Calculated properties

When Co5Cu3Al2 intermetallic (space group Pm, monoclinic) is calculated with DFT (PBEsol), the average distance d_avg from Cu to the 12 nearest atoms is 2.531 angstrom and the average distance d_avg from Co to the 12 nearest atoms is 2.520 angstrom. When the manganese copper germanide Mn5CuGe2 (space group Amm2, orthorhombic) is calculated with r2SCAN meta-GGA, the average distance d_avg from Cu to the 12 nearest atoms is 2.653 angstrom. When Cu7PtAu intermetallic (space group Imm2, orthorhombic) is calculated with r2SCAN meta-GGA, the average distance d_avg from Cu to the 12 nearest atoms is 2.614 angstrom. When Ni8CuAu2 intermetallic (space group C2/m, monoclinic) is calculated with DFT (PBEsol), the average distance d_avg from Cu to the 12 nearest atoms is 2.583 angstrom and the average distance d_avg from Au to the 12 nearest atoms is 2.576 angstrom. When Ti2Pt2Co3Cu (space group Pm) is calculated with r2SCAN meta-GGA, the average distance d_avg from Cu to the 12 nearest atoms is 2.632 angstrom and the average distance d_avg from Co to the 12 nearest atoms is 2.641 angstrom. We ran DFT (PBEsol) on MgCuAgZn6 intermetallic (space group Cm, monoclinic) and found that its average distance d_avg from Cu to the 12 nearest atoms is 2.740 angstrom and its average distance d_avg from Ag to the 12 nearest atoms is 2.777 angstrom. When PtCu4Ag intermetallic (space group C2/m, monoclinic) is calculated with r2SCAN meta-GGA, the average distance d_avg from Cu to the 12 nearest atoms is 2.650 angstrom and the average distance d_avg from Ag to the 12 nearest atoms is 2.680 angstrom. When Ni8Cu3 (space group C2/m) is calculated with DFT (PBEsol), the average distance d_avg from Cu to the 12 nearest atoms is 2.475 angstrom. When TiPtCoCu (space group P21/m) is calculated with r2SCAN meta-GGA, the average distance d_avg from Cu to the 12 nearest atoms is 2.618 angstrom and the average distance d_avg from Co to the 12 nearest atoms is 2.637 angstrom. We ran DFT (PBEsol) on Mg15Rh3Cu2Hg intermetallic (space group C2/m, monoclinic) and found that its average distance d_avg from Cu to the 12 nearest atoms is 2.992 angstrom and its average distance d_avg from Hg to the 12 nearest atoms is 3.071 angstrom. We ran r2SCAN meta-GGA on Ti8Cd2CuAg (space group Pmm2) and found that its average distance d_avg from Cu to the 12 nearest atoms is 2.841 angstrom. We ran r2SCAN meta-GGA on TiTaPt2AlCu3 (space group Pmm2, orthorhombic) and found that its average distance d_avg from Cu to the 12 nearest atoms is 2.723 angstrom. When Co2Ni4Cu3Pt intermetallic (space group C2, monoclinic) is calculated with r2SCAN meta-GGA, the average distance d_avg from Cu to the 12 nearest atoms is 2.524 angstrom and the average distance d_avg from Pt to the 12 nearest atoms is 2.551 angstrom. We ran r2SCAN meta-GGA on Ti3Rh3Pt3CuPd2 (space group P-1, triclinic) and found that its average distance d_avg from Cu to the 12 nearest atoms is 2.711 angstrom. We ran r2SCAN meta-GGA on FePd8CuNi intermetallic (space group Cm, monoclinic) and found that its average distance d_avg from Cu to the 12 nearest atoms is 2.698 angstrom and its average distance d_avg from Ni to the 12 nearest atoms is 2.694 angstrom. When Ni4CuAuAl10 intermetallic (space group C2, monoclinic) is calculated with r2SCAN meta-GGA, the average distance d_avg from Cu to the 12 nearest atoms is 2.639 angstrom and the average distance d_avg from Au to the 12 nearest atoms is 2.706 angstrom. We ran DFT (PBEsol) on Ni8Cu2Au intermetallic (space group C2/m, monoclinic) and found that its average distance d_avg from Cu to the 12 nearest atoms is 2.528 angstrom and its average distance d_avg from Au to the 12 nearest atoms is 2.574 angstrom. We ran r2SCAN meta-GGA on Cu2Co8Ni (space group C2/m) and found that its average distance d_avg from Cu to the 12 nearest atoms is 2.511 angstrom.